First-principles data

formula	system	method	remark	e²qQ/h for ¹⁷O [MHz]
monoclinic HfO$_2$	S substitutional on O next to a Ca substitutional on Hf, charge -1, spin 1/2, on the O site with 3 Hf at a mean 2.08 Å, about C1 symmetry, nucleus: O with 3 Hf at 2.08 to 2.15 Å, 2.57 Å from the atom with the most spin	r2SCAN on HSE06 geometries	this charge is never the stable one; the sign means little, as η is near 1	-1.23